Calculations on the Tc_Si defect in low quartz (SiO₂) (in its lowest form at each charge) with HSE06 (remark: the spin is unsure; the supercell may bias an open shell's anisotropy; not checked against measurements) yield a slope of the formation energy with tensile biaxial strain in the (001) plane (charge 0) of -20 meV/%, a slope of the formation energy with tensile strain under uniaxial stress along [100] (charge 0, minimum over orientations) of -12 meV/% and a slope of the formation energy with tensile strain under uniaxial stress along [100] (charge 0, maximum over orientations) of -7 meV/%.